First-principles data

- Fe₄Cs₂SbP₃ (No. 38): TM (remark: doubtful: it includes the strain energy of another functional's geometry) mixing enthalpy with respect to I4/mmm CsFe₂P₂ and I4/mmm CsFe₂Sb₂ 59.26 meV atom⁻¹